DFT results

Ga$_2$InPAs$_2$ [Cm] by r²SCAN -> lowest optical phonon at the zone centre (negative if imaginary) 66.23 cm⁻¹, mean lattice thermal conductivity at 300 K 21.64 W/(m K), mean lattice thermal conductivity at 300 K with a single isotope of each element 21.84 W/(m K)
Sn4SiGe3 [R3m] by PET-OMat-S (machine-learned potential) -> lowest optical phonon at the zone centre (negative if imaginary) 21.84 cm⁻¹
Zn$_3$BeTe$_4$ [P$\bar{4}$m2] by r2SCAN+D3(BJ) -> lowest optical phonon at the zone centre (negative if imaginary) 50.70 cm⁻¹, mean electronic relative permittivity 7.584, long-wavelength refractive index (mean over directions) 2.754, birefringence (extraordinary less ordinary index) 0.006
Cd$_3$BeTeS$_3$ [R3m] by PBEsol+D3 -> lowest optical phonon at the zone centre (negative if imaginary) 42.92 cm⁻¹
IrSiGe [Pmn2$_1$] by HSE -> lowest optical phonon at the zone centre (negative if imaginary) 70.85 cm⁻¹
SnCd$_3$S$_3$Te [R3m], in the Cd$_3$ZnS$_3$Te lattice by r²SCAN -> lowest optical phonon at the zone centre (negative if imaginary) 40.43 cm⁻¹
GaNaSeTe [I2$_1$2$_1$2$_1$] by r²SCAN -> lowest optical phonon at the zone centre (negative if imaginary) 45.13 cm⁻¹, mean electronic relative permittivity 5.588, long-wavelength refractive index (mean over directions) 2.364
NbTiGe [P4/nmm] by PET-OMAD-S (machine-learned potential) -> lowest optical phonon at the zone centre (negative if imaginary) 90.56 cm⁻¹
AlAgAu$_2$ [P4/mmm] by PET-MAD-S 1.6 (machine-learned potential) -> lowest optical phonon at the zone centre (negative if imaginary) 58.51 cm⁻¹
Sn$_2$Mg$_3$Te$_5$ [C2/m] by PET-OMAD-S (machine-learned potential) -> lowest optical phonon at the zone centre (negative if imaginary) 43.39 cm⁻¹
CuAu-type GaInAs$_2$ by GGA-PBEsol -> lowest optical phonon at the zone centre (negative if imaginary) 57.84 cm⁻¹, mean lattice thermal conductivity at 300 K 18.09 W/(m K), lattice thermal conductivity across the c axis at 300 K 18.44 W/(m K), lattice thermal conductivity along the c axis at 300 K 17.38 W/(m K), mean lattice thermal conductivity at 300 K with a single isotope of each element 18.17 W/(m K) [experiment: In0.5Ga0.5As (alloy, F-43m): thermal conductivity 0.05 W/(cm K) (polycrystal, lattice part, minimum of the alloy series)]
Pt$_5$Ta [Cmmm], at 4 GPa by GGA-PBEsol -> lowest optical phonon at the zone centre (negative if imaginary) 100.0 cm⁻¹
TaInSr$_2$O$_6$ [Fm$\bar{3}$m], in the Sr$_2$FeTaO$_6$ lattice by GGA-PBEsol -> lowest optical phonon at the zone centre (negative if imaginary) -213.6 cm⁻¹
orthorhombic yttrium indium oxide by r2SCAN+D3(BJ) -> lowest optical phonon at the zone centre (negative if imaginary) 40.80 cm⁻¹, mean electronic relative permittivity 4.214, long-wavelength refractive index (mean over directions) 2.053
ScY$_2$MgP [P4/mmm] by r²SCAN -> lowest optical phonon at the zone centre (negative if imaginary) 86.04 cm⁻¹
Zn$_3$CdS$_3$Se [R3m], applied [0001]–[11$\bar{2}$0] shear of +1.5% by GGA-PBEsol -> lowest optical phonon at the zone centre (negative if imaginary) 41.14 cm⁻¹
La2YO3 [P-3m1], -2.4% biaxial strain in the (0001) plane by GGA-PBEsol -> lowest optical phonon at the zone centre (negative if imaginary) 103.7 cm⁻¹
Mo$_2$ZrHfSi$_2$ [I4mm] by HSE -> lowest optical phonon at the zone centre (negative if imaginary) 118.8 cm⁻¹
AlAg$_2$ [Cm] by PET-OMat-S (machine-learned potential) -> lowest optical phonon at the zone centre (negative if imaginary) 58.30 cm⁻¹
YSrBa$_2$ [Cmmm] by GGA-PBEsol -> lowest optical phonon at the zone centre (negative if imaginary) 21.11 cm⁻¹
Al$_3$SnGd [I4mm] by r²SCAN -> lowest optical phonon at the zone centre (negative if imaginary) 74.79 cm⁻¹
Bi$_3$CdN [Pm$\bar{3}$m] by MACE-MPA-0 (machine-learned potential) -> lowest optical phonon at the zone centre (negative if imaginary) -275.1 cm⁻¹
Ti2Nb2SeS [Imma], +2.25% shear strain between [010] and [001] by r2SCAN+D3(BJ) -> lowest optical phonon at the zone centre (negative if imaginary) 71.01 cm⁻¹
LaH$_2$Br [R$\bar{3}$m], at 6 GPa by rVV10 -> lowest optical phonon at the zone centre (negative if imaginary) 53.87 cm⁻¹